{"compound": "AgScP2Se6", "space_group": "P-31c", "method": "r²SCAN+rVV10", "Ag RMS displacement per axis at 298 K [Å]": 0.256, "Sc RMS displacement per axis at 298 K [Å]": 0.115, "P RMS displacement per axis at 298 K [Å]": 0.105, "Se RMS displacement per axis at 298 K [Å]": 0.122}
{"compound": "NbLiCs2S4", "space_group": "P-1", "method": "r²SCAN+rVV10", "Cs RMS displacement per axis at 298 K [Å]": 0.168, "Li RMS displacement per axis at 298 K [Å]": 0.167, "Nb RMS displacement per axis at 298 K [Å]": 0.121, "S RMS displacement per axis at 298 K [Å]": 0.158}
{"compound": "Ba3Y2Cu2PtO10", "space_group": "C2/m", "method": "DFT (r2SCAN)", "Ba RMS displacement per axis at 298 K [Å]": 0.087, "Y RMS displacement per axis at 298 K [Å]": 0.066, "Cu RMS displacement per axis at 298 K [Å]": 0.073, "Pt RMS displacement per axis at 298 K [Å]": 0.057, "O RMS displacement per axis at 298 K [Å]": 0.087}
{"compound": "LiAsF6", "space_group": "R-3", "method": "DFT (r2SCAN)", "Li RMS displacement per axis at 298 K [Å]": 0.141, "As RMS displacement per axis at 298 K [Å]": 0.096, "F RMS displacement per axis at 298 K [Å]": 0.130}
{"compound": "KNO3 phase IV", "space_group": "Pnma", "method": "DFT (r2SCAN)", "K RMS displacement per axis at 298 K [Å]": 0.170, "N RMS displacement per axis at 298 K [Å]": 0.157, "O RMS displacement per axis at 298 K [Å]": 0.209}
{"compound": "PaNaRb2Te4", "space_group": "P2/m", "method": "r²SCAN+rVV10", "Rb RMS displacement per axis at 298 K [Å]": 0.157, "Na RMS displacement per axis at 298 K [Å]": 0.168, "Pa RMS displacement per axis at 298 K [Å]": 0.103, "Te RMS displacement per axis at 298 K [Å]": 0.126}
{"compound": "Mg2B24C", "space_group": "P-4n2", "method": "DFT (r2SCAN)", "Mg RMS displacement per axis at 298 K [Å]": 0.084, "B RMS displacement per axis at 298 K [Å]": 0.057, "C RMS displacement per axis at 298 K [Å]": 0.053}
{"compound": "FeYBa2O6", "space_group": "Fm-3m", "method": "r²SCAN+U", "Ba RMS displacement per axis at 298 K [Å]": 0.076, "Y RMS displacement per axis at 298 K [Å]": 0.060, "Fe RMS displacement per axis at 298 K [Å]": 0.053, "O RMS displacement per axis at 298 K [Å]": 0.084}
{"compound": "Sr2Mn3H2P4O16", "space_group": "P21/c", "method": "r²SCAN+U", "Sr RMS displacement per axis at 298 K [Å]": 0.100, "Mn RMS displacement per axis at 298 K [Å]": 0.091, "H RMS displacement per axis at 298 K [Å]": 0.143, "P RMS displacement per axis at 298 K [Å]": 0.078, "O RMS displacement per axis at 298 K [Å]": 0.108}
{"compound": "In2FeS4", "space_group": "I-42m", "method": "r²SCAN+rVV10", "Fe RMS displacement per axis at 298 K [Å]": 0.119, "In RMS displacement per axis at 298 K [Å]": 0.112, "S RMS displacement per axis at 298 K [Å]": 0.116}
{"compound": "MnSmO3", "space_group": "Pnma", "method": "r²SCAN+U", "Sm RMS displacement per axis at 298 K [Å]": 0.066, "Mn RMS displacement per axis at 298 K [Å]": 0.063, "O RMS displacement per axis at 298 K [Å]": 0.076}
{"compound": "FeSeS", "space_group": "P21/c", "method": "DFT (r2SCAN)", "Fe RMS displacement per axis at 298 K [Å]": 0.053, "Se RMS displacement per axis at 298 K [Å]": 0.056, "S RMS displacement per axis at 298 K [Å]": 0.059}
{"compound": "Bi2O6S", "space_group": "C2/c", "method": "DFT (r2SCAN)", "Bi RMS displacement per axis at 298 K [Å]": 0.088, "S RMS displacement per axis at 298 K [Å]": 0.080, "O RMS displacement per axis at 298 K [Å]": 0.111}
{"compound": "In4Sc2O9", "space_group": "P-3c1", "method": "DFT (r2SCAN)", "Sc RMS displacement per axis at 298 K [Å]": 0.065, "In RMS displacement per axis at 298 K [Å]": 0.064, "O RMS displacement per axis at 298 K [Å]": 0.075}
{"compound": "Nb3B2", "space_group": "P4/mbm", "method": "DFT (r2SCAN)", "Nb RMS displacement per axis at 298 K [Å]": 0.046, "B RMS displacement per axis at 298 K [Å]": 0.064}
{"compound": "La2HfO5", "space_group": "Pnma", "method": "DFT (r2SCAN)", "La RMS displacement per axis at 298 K [Å]": 0.092, "Hf RMS displacement per axis at 298 K [Å]": 0.063, "O RMS displacement per axis at 298 K [Å]": 0.098}
{"compound": "Cr2CuS4", "space_group": "Fd-3m", "method": "DFT (r2SCAN)", "Cu RMS displacement per axis at 298 K [Å]": 0.089, "Cr RMS displacement per axis at 298 K [Å]": 0.079, "S RMS displacement per axis at 298 K [Å]": 0.080}
{"compound": "Al5Co2", "space_group": "P63/mmc", "method": "DFT (r2SCAN)", "Co RMS displacement per axis at 298 K [Å]": 0.063, "Al RMS displacement per axis at 298 K [Å]": 0.075}
{"compound": "alpha-MoHg2O4", "method": "r²SCAN+rVV10", "Hg RMS displacement per axis at 298 K [Å]": 0.125, "Mo RMS displacement per axis at 298 K [Å]": 0.093, "O RMS displacement per axis at 298 K [Å]": 0.120}
{"compound": "orthorhombic SrSnO3", "space_group": "Pnma", "method": "DFT (r2SCAN)", "Sr RMS displacement per axis at 298 K [Å]": 0.082, "Sn RMS displacement per axis at 298 K [Å]": 0.053, "O RMS displacement per axis at 298 K [Å]": 0.087}
{"compound": "YLaTe3", "space_group": "Cmcm", "method": "r²SCAN+rVV10", "La RMS displacement per axis at 298 K [Å]": 0.109, "Y RMS displacement per axis at 298 K [Å]": 0.100, "Te RMS displacement per axis at 298 K [Å]": 0.107}
{"compound": "dissakisite-(La) (CaLaMgAl2Si3O13H)", "method": "DFT (r2SCAN)", "O RMS displacement per axis at 298 K [Å]": 0.078}
{"compound": "PtK2Cl4", "space_group": "P4/mmm", "method": "r²SCAN+rVV10", "K RMS displacement per axis at 298 K [Å]": 0.158, "Pt RMS displacement per axis at 298 K [Å]": 0.128, "Cl RMS displacement per axis at 298 K [Å]": 0.149}
{"compound": "MgGeP2", "space_group": "P-4m2", "method": "DFT (r2SCAN)", "Mg RMS displacement per axis at 298 K [Å]": 0.104, "Ge RMS displacement per axis at 298 K [Å]": 0.088, "P RMS displacement per axis at 298 K [Å]": 0.092}